Calculated properties

* Sn at the (20-21)[1-210] symmetric tilt grain boundary in hcp Ru, 1.39 solute atoms per nm²: DFT (PBEsol) (remark: the same calculation in r2SCAN missed its lab check) min. E_seg, E(most stable segregation site) − E(most stable site in bulk Ru) -1.03 eV